DFT results

| Compound | Symmetry | Theory | Result |
|---|---|---|---|
| K2AgAuH6 | I4/mmm | r2SCAN | average Bader volume of K 20.6 Å³; average Bader volume of Ag 24.4 Å³; average Bader volume of Au 25.6 Å³; average Bader volume of H 8.7 Å³ |
| CaEuFeNbO6 | F-43m, #216 | r2SCAN+U | saturation magnetisation μ_0M_s 0.19 T; Fermi-level spin polarization 100 % |
| intermetallic Sc8InGa2 | Immm, #71 | r2SCAN | volume per atom 22 Å³ per atom |
| NaBaScBr6 | P-31c | r2SCAN+rVV10 | Ba 5p orbital occupancy per atom 6.0; occupied Ba 5p band centre relative to the VBM -11.25 eV; Sc 3d orbital occupancy per atom 1.5; Br 4p orbital occupancy per atom 5.6; occupied Br 4p band centre relative to the VBM -1.15 eV |
| AgAuI6 (silver gold iodide) | P-1, #2 | r2SCAN+rVV10 | calculated bandgap energy 0.5 eV |
| CSY4 | P2/m, #10 | r2SCAN | DOS at the Fermi level 0.40 per eV per atom |
| intermetallic TiNb3V8 | P3m1, #156 | r2SCAN | reflectivity for light of wavelength 450 nm 60 %; reflectivity for light of wavelength 550 nm 65 %; reflectivity for light of wavelength 633 nm 64 %; reflectivity for light of wavelength 650 nm 64 % |
| C3H6MnN4O4 | Pca21, #29 | HSE06 | calculated smallest valence-to-conduction band separation at the same k-point 4.79 eV |
| intermetallic LaAg8Ga4 | I4/mmm, #139 | r2SCAN | nearest-neighbour spacing d(Ga–Ga) 2.66 angstrom; nearest-neighbour Ag–Ga distance 2.72 angstrom; nearest-neighbour spacing d(Ag–Ag) 2.82 angstrom; nearest-neighbour La–Ag distance 3.30 angstrom |
| Ti2TaP (titanium tantalum phosphide) | Cmcm, #63 | r2SCAN | K_0 182 GPa |
| intermetallic YSc3 | Pmmn, #59 | r2SCAN | nearest-neighbour spacing d(Sc–Sc) 3.29 angstrom; nearest-neighbour Y–Sc distance 3.37 angstrom |
| intermetallic Hf3Mn2In | P4/mmm, #123 | r2SCAN | reflectivity for light of wavelength 450 nm 54 %; reflectivity for light of wavelength 550 nm 54 %; reflectivity for light of wavelength 633 nm 52 %; reflectivity for light of wavelength 650 nm 52 % |
| intermetallic BaNi2Zn9 | I41/amd, #141 | r2SCAN | real part of the dielectric function at 633 nm -5.3; dielectric loss factor ε″ at 633 nm wavelength 23 |
| BC2V4 | Cmcm, #63 | r2SCAN | ρλ along the worst axis 21.5 ×10⁻¹⁶ Ω m² |
| LiThBiS (lithium thorium bismuth sulfide) | P4/nmm, #129 | HSE06 | calculated bandgap energy 0.6 eV |
| intermetallic CaPtBi | Pnma, #62 | r2SCAN | orbital-resolved DOS at E_F for Ca 3d (eV⁻¹ per Ca atom) 0.31; orbital-resolved DOS at E_F for Pt 5d (eV⁻¹ per Pt atom) 0.29; orbital-resolved DOS at E_F for Bi 6s (eV⁻¹ per Bi atom) 0.018; orbital-resolved DOS at E_F for Bi 6p (eV⁻¹ per Bi atom) 0.49 |
| Bi2MoO6 (bismuth molybdenum oxide) | Pbca, #61 | r2SCAN shifted to the HSE06 gap | zero-frequency electronic refractive index 2.75; electronic dielectric constant 7.57; refractive index n (λ = 589 nm) 3.12; Δn (long-wavelength limit) 0.073; Δn(589 nm) 0.353; direct absorption onset at α = 1 μm⁻¹ 1.24 eV |
| Cs2LiAs (cesium lithium arsenide) | Cmcm, #63 | r2SCAN+rVV10 | unsigned quadrupole coupling constant (QCC) of Li 0.433 MHz; highest Li NQR frequency 0.217 MHz; electric field gradient V_zz at As -2.39 ×10²¹ V/m²; asymmetry parameter of the electric field gradient at As 0.35; unsigned quadrupole coupling constant (QCC) of As 17.9 MHz; highest As NQR frequency 9.15 MHz |
| C9H14F5PSe | P-1, #2 | r2SCAN+rVV10 shifted to the HSE06 gap | real part of the refractive index at 589 nm with the electric field 42° off the b axis 1.63; refractive index (589 nm, 39° from c) 1.71; n (λ = 589 nm, E at 15° to a) 1.76 |
| intermetallic Ti12AgIn3 | P4/mmm, #123 | r2SCAN | nearest-neighbour Ti–Ag distance 2.88 angstrom; nearest-neighbour spacing d(Ti–Ti) 2.88 angstrom; nearest-neighbour Ti–In distance 2.97 angstrom |
| CsEuMgSe3 (cesium europium magnesium selenide) | Cmcm, #63 | r2SCAN+rVV10 | average Bader volume of Cs 39.3 Å³; average Bader volume of Eu 18.9 Å³; average Bader volume of Mg 6.5 Å³; average Bader volume of Se 42.9 Å³ |
| CaO5Te2 | P21/c, #14 | r2SCAN | electron effective mass for density of states calculations 1.1 m_0; effective density of states in the conduction band at 300 K 2.7e+19 cm⁻³; energy of the next conduction band above the lowest one 0.10 eV; effective mass of a hole (m*_h) 5.0 m_0; hole DOS effective mass 6.0 m_0; hole effective density of states (Nv) at 300 K 3.7e+20 cm⁻³ |
| B2K2O6Sn | R-3m, #166 | r2SCAN | electric field gradient V_zz at B 2.73 ×10²¹ V/m²; asymmetry parameter of the electric field gradient at B 0.00; unsigned quadrupole coupling constant (QCC) of B 2.68 MHz; highest B NQR frequency 1.34 MHz; electric field gradient V_zz at O -9.51 ×10²¹ V/m²; asymmetry parameter of the electric field gradient at O 0.93 |
| BaBiCoO4 (barium bismuth cobalt oxide) | P-1, #2 | r2SCAN+U | bandgap pressure coefficient α_P -48.9 meV/GPa; calculated derivative of the band gap with respect to ln V 1.11 eV; calculated direct-gap volume deformation potential a_V 1.01 eV; logarithmic volume derivative of the magnetic moment 0.02; hydrostatic bulk modulus 22.8 GPa |